Calculated properties

r2SCAN on HSE06 geometries predicts that P on Si's site next to Y on Zr's site in ZrSiO4 (I41/amd) (charge +1, spin 1/2, about Cs symmetry, nucleus: O with 1 Si at 1.63 Å and 2 Zr at 2.15 to 2.27 Å, 2.72 Å from the atom with the most spin, mean of 2 alike) has a quadrupole coupling eQVzz/h of ¹⁷O of -2.31 MHz and a net spin on the atom (in its Voronoi cell) of 0.049 electrons. r2SCAN on HSE06 geometries predicts that a Sn–Ti defect pair (Sn_Hf–Ti_Hf) in monoclinic hafnium dioxide (charge +1, spin 1/2, about C1 symmetry, nucleus: O with 3 Hf at 2.15 to 2.24 Å and 1 Ti at 2.24 Å, 2.83 Å from the atom with the most spin) has a quadrupole coupling eQVzz/h of ¹⁷O of -1.66 MHz and a net spin on the atom (in its Voronoi cell) of 0.020 electrons. r2SCAN on HSE06 geometries gives a Cl–Si defect pair (Cl_O–Si_Al) in α-aluminium oxide (charge -1, spin 1/2, about C1 symmetry, nucleus: O with 3 Al at 1.83 to 1.94 Å and 1 Si at 1.84 Å, 1.84 Å from the atom with the most spin) a quadrupole coupling eQVzz/h of ¹⁷O of -1.69 MHz and a net spin on the atom (in its Voronoi cell) of 0.067 electrons. r2SCAN on HSE06 geometries gives a Ge–Li defect pair (Ge_Si–Li_i) in low quartz (silicon(IV) oxide) (charge 0, spin 1/2, about C1 symmetry, nucleus: O with 1 Si at 1.61 Å, 1 Li at 1.87 Å and 1 Ge at 1.88 Å, 1.88 Å from the atom with the most spin) (remark: this charge is never the stable one) a quadrupole coupling eQVzz/h of ¹⁷O of -5.49 MHz and a net spin on the atom (in its Voronoi cell) of 0.011 electrons. r2SCAN on HSE06 geometries gives Fe on Ga's site next to Zn on Ga's site in β-Ga2O3 (C2/m) (charge +2, spin 3, on the Ga site with 4 O at a mean 1.84 Å and the Ga site with 6 O at a mean 2.00 Å, about C1 symmetry, nucleus: O with 3 Ga at 1.87 to 2.04 Å, 5.77 Å from the atom with the most spin) (remark: the ground state is unsure; the sign means little, as η is near 1) a quadrupole coupling eQVzz/h of ¹⁷O of 0.70 MHz. r2SCAN on HSE06 geometries gives a La–Nb defect pair (La_Zr–Nb_Zr) in monoclinic zirconium oxide (P21/c) (charge +1, spin 1/2, about C1 symmetry, nucleus: O with 2 Zr at 2.06 to 2.11 Å, 1 O at 2.10 Å and 1 La at 2.36 Å, 2.1 Å from the atom with the most spin) (remark: a lower, rearranged state exists) a quadrupole coupling eQVzz/h of ¹⁷O of -7.02 MHz and a net spin on the atom (in its Voronoi cell) of 0.446 electrons. r2SCAN on HSE06 geometries gives an Ag substitutional on Hf (Ag_Hf) in hafnium zirconate (Pc) (polar orthorhombic phase, Hf and Zr in alternate (001) planes, charge -2, spin 1/2, about C1 symmetry, nucleus: O with 1 Hf at 2.12 Å, 2 Zr at 2.14 to 2.21 Å and 1 Ag at 2.28 Å, 2.28 Å from the atom with the most spin) a quadrupole coupling eQVzz/h of ¹⁷O of -0.97 MHz and a net spin on the atom (in its Voronoi cell) of 0.100 electrons. HSE06 hybrid DFT gives Mg on Ti's site next to Mg on Ti's site in rutile TiO2 (P42/mnm) (charge -1, spin 1/2, about C1 symmetry, nucleus: O with 3 Ti at 1.90 to 2.01 Å, 2.53 Å from the atom with the most spin) (remark: this charge is never the stable one; the sign means little, as η is near 1) a quadrupole coupling eQVzz/h of ¹⁷O of 1.89 MHz and a field-gradient asymmetry η of 0.92.